When sodium hydride (space group P63/mmc) is calculated with r²SCAN+rVV10, the magnetic moment is 0.00 μB/atom.
When distrontium germanide (space group Fm-3m) is calculated with r²SCAN+rVV10, the magnetic moment is 0.00 μB/atom.
When beryllium silicate (space group R-3) is calculated with r²SCAN+rVV10, the magnetic moment is 0.00 μB/atom.
When thorium tritelluride (space group P21/m) is calculated with optB88-vdW, the magnetic moment is 0.00 μB/atom.
When Bi2IBr (space group C2/m) is calculated with r²SCAN+D3, the magnetic moment is 0.00 μB/atom.
When Ti2WAl (space group Fm-3m) is calculated with r²SCAN, the magnetic moment is 0.00 μB/atom.
When LiCuCN2 (space group Cmme) is calculated with r²SCAN, the magnetic moment is 0.00 μB/atom.
We ran r²SCAN on PbLuCuS3 (space group Cmcm) and found that its magnetic moment is 0.00 μB/atom.
When ScInSe2 (space group R-3m) is calculated with r²SCAN+rVV10, the magnetic moment is 0.00 μB/atom.
We ran r²SCAN on Ba(N3)Br (space group P4/nmm) and found that its magnetic moment is 0.00 μB/atom.
We ran r²SCAN+rVV10 on KBeBO3 (space group Cc) and found that its magnetic moment is 0.00 μB/atom.
We ran r²SCAN on LiPt2Zn (space group Fm-3m) and found that its magnetic moment is 0.00 μB/atom.